First-principles data

We ran r2SCAN, from the optical spectrum on CaTi<sub>3</sub>N<sub>4</sub> (space group P6<sub>3</sub>/mmc) and found that its conduction-electron plasma energy is 3.70 eV.
We ran r2SCAN, from the optical spectrum on Cu15Zn8GeS24 (space group P3m1) (wavelength: 555, thickness: 200) and found that its conduction-electron plasma energy is 1.88 eV.
When Hg<sub>2</sub>TeF<sub>5</sub> (space group Fmm2) is calculated with r2SCAN, from the optical spectrum, the conduction-electron plasma energy is 3.60 eV.
We ran r2SCAN, from the optical spectrum on W<sub>3</sub>O<sub>8</sub> (space group Cmmm) and found that its conduction-electron plasma energy is 3.89 eV.
When Ta3H2 (space group Cccm) is calculated with r2SCAN+rVV10, from the optical spectrum, the conduction-electron plasma energy is 5.09 eV.
We ran r2SCAN, from the optical spectrum on B2 HfPt and found that its conduction-electron plasma energy is 6.97 eV.
When YRhSn (space group P-62m) is calculated with r2SCAN, from the optical spectrum, the conduction-electron plasma energy is 3.32 eV.
We ran r2SCAN+rVV10, from the optical spectrum on InBi<sub>9</sub>Sb<sub>2</sub> (space group P-3m1) and found that its conduction-electron plasma energy is 7.07 eV.